{"formula": "ordered Ge0.75Sn0.25", "sg": "P3m1", "xc": "optB88-vdW", "enthalpy of formation [eV atom⁻¹]": 0.06}
{"formula": "CsBr", "sg": "P63/mmc", "case": "initial space group P63/mmc", "experiment": "CsBr (B2 (CsCl-type), Pm-3m): bulk modulus = 15.7 GPa", "xc": "DFT-PBEsol", "bulk elastic modulus [GPa]": 12}